Simulation summary

Within r²SCAN+rVV10, the ScZrPSe(11-20) surface in R3m (7.3 Å thick) is found to have a specific surface energy of 1.57 J/m2.

Within LDA, Hf-site Cr (Cr_Hf) in AlB2-type HfB2 in P6/mmm (1 of 8 replaced) (remark: doubtful) is found to have a substitutional energy of 3.18 eV.

Zn3S2Te in P63mc was studied in DD-RSH-CAM, where its theoretical widest band gap in the vicinity of the Fermi level equals 1.614 eV and its theoretical energy gap between occupied and unoccupied states equals 1.614 eV.

A (0001) film of Pt3Ag2 (about 12 Å thick, with Ru for the outermost Pt) was studied in HSE06, where its magnetic moment equals 0.78 μB/atom.

NbC in P-6m2 was studied in PBEsol+DMFT, where its theoretical Eg equals 0.00 eV. When NbC (NaCl type, Fm-3m) is measured, the band gap is 0 eV (a metal, no gap).

Within r2SCAN, the TiNbCAs(11-20) surface in P-6m2 (8.1 Å thick) (remark: doubtful: it includes the strain energy of another functional's geometry) is found to have a specific surface energy of 2.29 J/m2.

SrAcO2I in I4mm was studied in PBEsol, where its Voigt–Reuss–Hill shear modulus equals 17.20 GPa, its aggregate Young's modulus Y (VRH) equals 44.42 GPa, its single-crystal elastic constant C11 equals 92.08 GPa, its single-crystal elastic constant C12 equals 27.49 GPa, its single-crystal elastic constant C13 equals 17.07 GPa and its single-crystal elastic constant C33 equals 40.49 GPa.

Within BEEF-vdW, Pd-site Nb (Nb_Pd) in beta-PdCu (1 of 16 replaced) (remark: doubtful: it includes the strain energy of another functional's geometry) is found to have a substitutional energy of 0.10 eV.

Within LDA, the Ti3VC2N2(0 1 0) surface in C2/m (4.5 Å thick) (remark: doubtful: it includes the strain energy of another functional's geometry) is found to have a specific surface energy of 3.62 J/m2.

La5AgIn4 in P4/mmm was studied in HSE12, where its density of electronic states g(E) within roughly 0.2 eV on either side of the Fermi level equals 0.500 states/eV per atom.

BaCoS2O8 in R-3 was studied in Hartree-Fock, where its theoretical widest band gap in the vicinity of the Fermi level equals 16.89 eV and its theoretical energy gap between occupied and unoccupied states equals 16.89 eV.

A neutral B vacancy defect (Vac_B) in a sheet of B2S2O9 (supercell of 52 atoms) was studied in HSE12s (remark: doubtful), where its ionisation energy equals 9.66 eV.